Simulation summary

| crystal | symmetry | functional | energy of mixing from TaNO and NbNO in the P21/c structure [meV/atom] |
|---|---|---|---|
| TaNb3N4O4 | P1, no. 1 | DFT (PBEsol) | 0.215 |
| Ta3NbN4O4 | P1, no. 1 | DFT (PBEsol) | 0.188 |